Simulation summary

perovskite SrTiO3 with 2 Nd for Sr and 2 Al for Ti in 8 formula units, one quasi-random cell, stress-free, space group Cm, pseudocubic axes a ≤ b ≤ c by PBEsol on r2SCAN+rVV10 geometries (remark: not checked against measurements) => mean Born effective charge Z*_aa of Ti 6.95 e, bb component of the Born effective charge tensor averaged over Ti sites 6.50 e, average Born effective charge of Ti along the c axis 6.50 e, mean Born effective charge Z*_aa of Al 3.00 e, bb component of the Born effective charge tensor averaged over Al sites 3.89 e, average Born effective charge of Al along the c axis 3.89 e
BaTiO3–BaSnO3 perovskite superlattice with (110) orientation, 1/1 cation-plane stacking, stress-free, P4mm, pseudocubic a ≤ b by PBEsol on r2SCAN+rVV10 geometries (remark: not checked against measurements) => mean Born effective charge Z*_aa of Ti 5.86 e, bb component of the Born effective charge tensor averaged over Ti sites 5.86 e, average Born effective charge of Ti along the c axis 5.23 e, mean Born effective charge Z*_aa of O -2.75 e, bb component of the Born effective charge tensor averaged over O sites -2.75 e, average Born effective charge of O along the c axis -2.57 e